Simulation summary

DFT (r2SCAN) run on EuPd3S4 [Pm-3n] finished: reflectance at 450 nm = 40 %, reflectance at 550 nm = 41 %, reflectance at 633 nm = 44 %, reflectance at 650 nm = 44 %
r²SCAN+rVV10 run on BaMgTe2 [Pnma] finished: Mg quadrupolar coupling constant CQ (absolute value) = 5.26 MHz, highest Mg NQR frequency = 1.44 MHz
r²SCAN shifted to the HSE06 gap run on Cs2TeO2F4 [C2/m] finished: n∞ = 1.59, high-frequency relative permittivity = 2.51, real refractive index (589 nm) = 1.60, Δn (long-wavelength limit) = 0.095, birefringence at 589 nm = 0.101, Abbe coefficient = 59
DFT (r2SCAN) run on LuRuB4 [Pbam] finished: volume = 10 Å3/atom
DFT (r2SCAN) run on YPt6B2 [P6/mmm] finished: 4d-projected electron count per Y site in the occupied bands = 1.8, occupied Y 4d band centre relative to EF = -3.43 eV, 5d-projected electron count per Pt site in the occupied bands = 8.9, occupied Pt 5d band centre relative to EF = -3.83 eV, 2p-projected electron count per B site in the occupied bands = 2.5, occupied B 2p band centre relative to EF = -5.58 eV
r²SCAN+rVV10 run on C16H8MnN10O4 [P21/c] finished: magnetic moment per atom = 0.1 μ_B/atom
DFT (r2SCAN) run on Ta2FeCo9 [P4/mmm] finished: average interband contribution to Im(ε) in the 800–2500 nm range = 46
r²SCAN+rVV10 run on Mg2HgSe3 [Cc] finished: mean Bader charge on magnesium atoms = 1.65 e, mean Bader charge on mercury atoms = 0.44 e, mean Bader charge on selenium atoms = -1.25 e
DFT (r2SCAN) run on Ti2WAl [P4/mmm] finished: C11 = 249 GPa, C12 = 121 GPa, C13 = 105 GPa, C33 = 222 GPa, C44 = 87.7 GPa, C66 = 99.0 GPa
r²SCAN+rVV10 run on TiNbSe4 [C2/m] finished: 3d-projected electron count per Ti site in the occupied bands = 2.7, occupied Ti 3d band centre relative to EF = -2.96 eV, 4d-projected electron count per Nb site in the occupied bands = 4.0, 4p-projected electron count per Se site in the occupied bands = 4.4, occupied Se 4p band centre relative to EF = -3.32 eV
DFT (r2SCAN) run on YCuAg [P21/c] finished: maximum ρλ over the transport axes = 21.3 ×10⁻¹⁶ Ω m²
DFT (r2SCAN) run on MnFe2ZnC [P4/mmm] finished: principal EFG component Vzz at the Mn site = -9.63 ×10²¹ V/m², EFG asymmetry (Mn) = 0.07, Mn quadrupolar coupling constant CQ (absolute value) = 76.9 MHz, highest Mn NQR frequency = 23.0 MHz, principal EFG component Vzz at the Fe site = -9.41 ×10²¹ V/m², EFG asymmetry (Fe) = 0.08
DFT (r2SCAN) run on Ir5In3 [Cmmm] finished: colour parameter L* = 80, colour parameter a* = 1, b* coordinate in CIELAB colour space = 2, C* = 2
r²SCAN+U+rVV10 run on ZrVCl6 [P-31c] finished: mean Zr Bader volume = 11.6 Å^3, mean V Bader volume = 11.1 Å^3, mean Cl Bader volume = 29.0 Å^3
DFT (r2SCAN) run on Zr2PdZn16 [R3m] finished: density of electronic states at εF = 0.29 per eV per atom
DFT (r2SCAN) run on Y3Mg3CuAgGa [P-6] finished: 4d-projected electron count per Y site in the occupied bands = 2.2, occupied Y 4d band centre relative to EF = -1.52 eV, 3d-projected electron count per Cu site in the occupied bands = 9.8, occupied Cu 3d band centre relative to EF = -3.07 eV, 4d-projected electron count per Ag site in the occupied bands = 9.8, occupied Ag 4d band centre relative to EF = -5.25 eV
r²SCAN+rVV10 run on C6H4Cl3CsN2O3 [P21/m] finished: mh* along b = 1.5 m0, mh* (∥ a) = 2.5 m0
r²SCAN+rVV10 run on Rb2KAgCl4 [Cmcm] finished: average electron effective mass = 0.54 m0
DFT (r2SCAN) run on Hf2VCo3 [R-3m] finished: principal EFG component Vzz at the Hf site = 10.4 ×10²¹ V/m², EFG asymmetry (Hf) = 0.00, Hf quadrupolar coupling constant CQ (absolute value) = 846 MHz, highest Hf NQR frequency = 181 MHz, principal EFG component Vzz at the V site = 0.11 ×10²¹ V/m², EFG asymmetry (V) = 0.00
r²SCAN+U+rVV10 run on InTi2Br8 [C2/m] finished: effective mass of electrons at an angle of 21° to [10−1] = 1.5 m0, electron effective mass me* along the b direction = 3.2 m0, effective mass of electrons at an angle of 18° to [101] = 15 m0
DFT (r2SCAN) run on Zr4CN3 [Pm-3m] finished: free-carrier plasma frequency = 7.11 eV, rms Fermi velocity ⟨v_F²⟩^(1/2) = 9.08 ×10⁵ m/s, product of resistivity and mean free path = 9.06 ×10⁻¹⁶ Ω m²
DFT (r2SCAN) run on Ba3Al3Si2 [Cmcm] finished: free-carrier plasma frequency = 2.01 eV, rms Fermi velocity ⟨v_F²⟩^(1/2) = 3.95 ×10⁵ m/s, product of resistivity and mean free path = 51.5 ×10⁻¹⁶ Ω m², lowest Drude plasma frequency = 1.16 eV, maximum plasma frequency = 2.96 eV, ρλ product along the best axis = 25.5 ×10⁻¹⁶ Ω m²
DFT (r2SCAN) run on MnS2 [Fd-3m] finished: mean Mn Bader volume = 9.0 Å^3, mean S Bader volume = 23.4 Å^3
DFT (r2SCAN) run on Zr6ZnIn [Pm-3] finished: reflectance at 450 nm = 63 %, reflectance at 550 nm = 62 %, reflectance at 633 nm = 66 %, reflectance at 650 nm = 64 %
DFT (r2SCAN) run on Cu2MnTi3S8 [R-3m] finished: C11 = 149 GPa, C12 = 60.0 GPa, C13 = 58.5 GPa, C33 = 156 GPa, C44 = 29.2 GPa, C14 = 6.3 GPa
DFT (r2SCAN) run on Tl4UO2(CO3)3 [C2/c] finished: energy above hull (E_hull) = 0.0 meV per atom, E_coh per atom = 5.30 eV/atom, density = 6.63 g/cm^3, ΔEf with SOC = -1.698 eV/atom
DFT (r2SCAN) run on Fe2RhCu [I4/mmm] finished: first-neighbor distance r(Fe–Cu) = 2.60 Å, first-neighbor distance r(Fe–Rh) = 2.60 Å
DFT (r2SCAN) run on Hf3Ru4Ga [R-3m] finished: imaginary dielectric function ε2 (interband only) at 3 eV = 21, imaginary dielectric function ε2 (interband only) at 5 eV = 14
DFT (r2SCAN) run on YMgRh2 [P4/mmm] finished: volume = 17 Å3/atom
DFT (r2SCAN) run on YZrPt [Pnma] finished: density of states at the Fermi level with spin-orbit coupling = 0.74 per eV per atom, cohesive energy including spin-orbit coupling = 5.92 eV/atom
DFT (r2SCAN) run on RhIrGe4 [C2/c] finished: unscreened Drude plasma frequency ħω_p = 5.67 eV, smallest eigenvalue of the unscreened plasma frequency tensor = 5.62 eV, lowest plasmon energy ħω_pl = 20.37 eV, −ε1/ε2 at 633 nm = 0.57, solar absorptance αs (opaque) = 35 %, daylight transmittance of a 10 nm film = 32 %
DFT (r2SCAN) run on YSc2P3 [P-3m1] finished: volume = 20 Å3/atom